{"compound": "YScCS", "space_group": "P63mc", "system": "(11-20) surface, 5.3 Å film", "method": "HSE06", "surface formation energy [J/m2]": 1.7}